First-principles data

clean TiN(100) versus NH₂/NH-terminated amorphous Si₃N₄ (4.3 and 4.3 nm⁻², respectively), initial uptake of (1-ethyl-1,4-cyclohexadiene)(ethylbenzene)ruthenium after the inhibitor aniline (100 Pa; a layer with a one-molecule gap in each cell wherever it stays), precursor at 10 Pa by transition-state theory on optB88-vdW//r2SCAN+rVV10 (no better than guessing on published processes) (remark: r2SCAN+rVV10 missed its lab check on sticking probabilities; first steps on ideal surfaces, not a film's selectivity; one patch of a glass that a learned potential made; the limits are for a further step that takes 1 s or no time; the slab has a lower form; this approach missed its lab check on selectivity; uptake on Si3N4 is rough; uptake on TiN(100) is rough) → lower limit of log10 of the uptake rate on TiN(100) over that on Si₃N₄ at 150 °C -10.4, lower limit of log10 of the uptake rate on TiN(100) over that on Si₃N₄ at 250 °C -8.1, lower limit of log10 of the uptake rate on TiN(100) over that on Si₃N₄ at 350 °C -6.6, upper end of the estimated range of log10 of the TiN(100)-to-Si₃N₄ uptake rate ratio at 150 °C -3.8, upper end of the estimated range of log10 of the TiN(100)-to-Si₃N₄ uptake rate ratio at 250 °C -4.3, upper end of the estimated range of log10 of the TiN(100)-to-Si₃N₄ uptake rate ratio at 350 °C -4.5